{"formula": "thermal atomic layer deposition of Mo on Mo(110) from Mo(C6H6)2 and H2, with Mo(C6H6)2 dosed first", "case": "doses: 10 Pa for 2 s then 100 Pa for 10 s, with 5 s purges", "xc": "a mean-field microkinetic model on optB88-vdW//rev-vdW-DF2 (worse than guessing on published processes)", "remark": "this model missed its lab check; the model has no sink for the precursor's carbon, so any that stays limits growth; unlimited, CVD-like growth from an endless supply of gas, with solid C favoured", "net Mo growth per cycle at 200 °C [atoms/nm²]": 200}